{"compound": "Rb3HCl2", "system": "(11-20) slab, ~9 Å thick ({110} of the parent cubic lattice), outermost Rb replaced by Cs", "method": "HSE06", "computed bandgap [eV]": 3.57}